{"compound": "tetragonal intermetallic Hf2NiAl8(113) surface", "space_group": "P4/mmm, #123", "system": "outermost layer 2 Al, subsurface HfAl", "method": "DFT (r2SCAN)", "E_vac − EF [eV]": 4.54}
{"compound": "rhombohedral intermetallic Sr2LaMg9(0001) surface", "space_group": "R-3m, #166", "system": "outermost layer a half-occupied layer of Mg, subsurface Sr", "method": "DFT (r2SCAN)", "E_vac − EF [eV]": 2.69}
{"compound": "Zr6NiAs2", "space_group": "P-62m", "system": "(10-10) surface, ending in Zr over As", "method": "DFT (r2SCAN)", "E_vac − EF [eV]": 3.74}
{"compound": "NdAuIn", "space_group": "P-62m", "system": "(11-21) surface, ending in half a plane of AuIn over Nd", "method": "DFT (r2SCAN)", "E_vac − EF [eV]": 3.69}